Calculated properties

When AlH(CH3)2 adsorbed on Al-terminated θ-CuAl2(001) precovered with 3.8 (Cp) per nm² (1.83 nm² cell) is calculated with optB88-vdW//rev-vdW-DF2 (remark: the same calculation in rev-vdW-DF2 missed its lab check on clean surfaces; the surface itself rearranges; an adsorbed state may be short-lived; the search may have missed a lower arrangement of the layer; the clean surface's cell may differ in width; it binds differently on the clean surface), the shift in adsorption energy vs. the clean surface (positive if weaker) is 0.63 eV.

When the etch step (*CH2)SiF(CH3)2 + HF(g) + NH3(g) → *CH3 + NH3(g) + SiF2(CH3)2(g) (HF breaking the last Si-C back bond, with NH3 as the proton's relay) on α-cristobalite SiO$_2$(101) slab terminated by 4.9 single Si–OH groups per nm² of surface (1.63 nm² cell) is calculated with HSE06-D3(BJ)//r2SCAN+rVV10 with a CCSD(T) cluster correction (remark: not checked against measurements), the ΣE(isolated products) − ΣE(isolated reactants) is -1.10 eV, the ΔE$_{rxn}$ from isolated reactants to adsorbed products (before desorption) is -2.18 eV and the desorption energy E$_{des}$ of both gas-phase products is 1.08 eV.